{"formula": "Sc3Pd4Zn2", "sg": "C2/m, monoclinic", "xc": "r2SCAN", "elastic constant C11 [GPa]": 168, "elastic constant C12 [GPa]": 86.4, "elastic constant C13 [GPa]": 89.7, "elastic constant C22 [GPa]": 200, "elastic constant C23 [GPa]": 64.9, "elastic constant C33 [GPa]": 185}
{"formula": "C5H12N2O3", "sg": "P2/c, monoclinic", "xc": "r2SCAN+rVV10", "hole eff. mass (b direction) [m₀]": 1.9, "hole effective mass mh* at 19° from [100] [m₀]": 8.5, "effective hole mass along a direction tilted 19° from the normal to the a–b plane [m₀]": 33}